* zinc-blende ZnTe, B dopant on a Zn site: HSE06 nearest-neighbour B–Te distance, charge state +1 2.34 Å, magnitude of the B displacement from its lattice site for defect charge +1 0.02 Å, nearest-neighbour B–Zn distance, charge state -1 2.05 Å, magnitude of the B displacement from its lattice site for defect charge -1 1.30 Å